We ran r²SCAN+D3(BJ)-ATM+SOC on Au₂ZnGa₂ (P3̄m1, no. 164) (keeping the Pt₂ZnGa₂ lattice) and found that its DOS within ~0.2 eV of EF is 0.259 states/eV per atom.
When Y₄ZnSi₃ (P4/mmm, no. 123) is calculated with GGA-PBEsol, the DOS within ~0.2 eV of EF is 0.777 states/eV per atom.
When Sr₂Au₃Pb (R3̄m, no. 166) (keeping the Sr₂Au₃Ge lattice) is calculated with HSE (remark: without LO-TO splitting), the top zone-centre optical mode is 172 1/cm.
We ran rVV10 on Sb6S2Se2Te5 (C2/m) (remark: without LO-TO splitting) and found that its top zone-centre optical mode is 225 1/cm.
We ran HSE on RhCuAl₂ (Fm3̄m, no. 225) and found that its calculated band gap Eg is 0.00 eV.
When Tl2Ga2S3Te (P3m1) (at 1 GPa) is calculated with DFT-LDA, the lowest Γ-point phonon frequency excluding acoustic modes (imaginary reported as negative) is 18.63 1/cm.
When HgInBr (F4̄3m, no. 216) is calculated with MS2, the calculated band gap Eg is 0.73 eV.
We ran GGA-PBEsol on CsSrSb (P4/nmm, no. 129) and found that its elastic stiffness coefficient c33 is 26.78 GPa, its elastic stiffness coefficient c44 is 4.46 GPa, its νH is 0.301, its isotropic aggregate VP is 2.523 km/s, its polycrystalline shear wave velocity is 1.347 km/s and its Debye temperature derived from elastic moduli is 124.7 K.